Computed values

At the DFT (PBEsol) level, Cu3In2AlO6 (space group C2/m, no. 12) (under biaxial strain of +1% in the (001) plane) shows an energy difference ΔE with respect to the unstrained lattice of 2.040 meV per atom and a mean biaxial stress (tension positive) of 2.626 GPa. At the AM05 level, LiLaCdP2 (space group Pmmm, no. 47) shows a mean atomic volume of 19.3 Å^3/atom. According to DFT-LDA, GaBNSb (space group P-6m2) has a DOS within ~0.2 eV of EF of 0.061 states/eV per atom. At the PET-OMat-S (machine-learned potential) level, YZr2Ni3Al3 (space group Imm2, no. 44) shows a G_Hill of 47.95 GPa, a Young's modulus (Voigt–Reuss–Hill average) of 126.4 GPa, a highest Γ-point phonon frequency of the simulation cell of 333.6 1/cm and a total-energy difference E − E(ordered Amm2) of 3.254 meV per atom.